First-principles data

RS-DDH predicts that ordered CaHf₀.₅Ti₀.₅O₃ (I4/m) has a calculated band gap of 4.86 eV.

PET-OMat-S (machine-learned potential) predicts that Mn₄FePtNi₄ (P4/m) has an atomic volume of 12.7 Å³ per atom.

GGA-PBEsol predicts that PdH2 (Fm-3m) has a ρ_calc of 8.397 g/cm3, a mean NN distance of 1.910 Å, an a-axis lattice constant of 4.410 Å and a mean distance d_avg of the 3 nearest atoms from the H site of 1.910 Å.

OFR2 predicts that C12H11Cl3CoN6 (P-1) (at 3 GPa) has a largest local spin magnetic moment μ_spin of 2.453 μ_B.

r²SCAN+rVV10 predicts that Kr (Fm3̄m) has a median energy of optical excitations of 13.43 eV and an energy relative to hcp of 0.02 meV/atom.

rev-vdW-DF2 gives Hf₂SnS₅Se (P3m1) (ε_biax = -3% in the (0001) plane) (remark: doubtful: the gap is so narrow that the bands may be crossed or inverted) a calculated band gap of 0.04 eV.

TPSS predicts that BaCoZnAl (R3m) (ε_biax = +4.5% in the (112̄0) plane) has a N(E) within ~0.2 eV of E_F of 0.840 states/eV per atom and a mean Fermi speed of 3.057 10⁵ m/s.

r²SCAN predicts that PuTl₃ (Pm3̄m) (ε_biax = +3% in the (111) plane) has a N(E) within ~0.4 eV of E_F of 1.241 states/eV per atom and a largest local spin magnetic moment μ_spin of 5.553 μ_B.

r²SCAN gives MgScPt₄Ga₂ (Amm2) a N(E) within ~0.2 eV of E_F of 0.323 states/eV per atom.

GGA-PBEsol predicts that CrRh3 (Pm-3m) (+2.4% uniaxial strain along [111]) has a net magnetic moment μ of 0.29 μ_B/atom.

DD-PBE0 gives ordered Sr₀.₅Ca₀.₅PdO₃ (Amm2) a calculated minimum direct band gap of 1.596 eV.

WC gives MnIn₂ (P4/mmm) a N(E) within ~0.2 eV of E_F of 0.776 states/eV per atom, a mean Fermi speed of 3.924 10⁵ m/s, an electron spin polarization in an energy window around E_F of -24.33 % and a largest local spin magnetic moment μ_spin of 2.971 μ_B.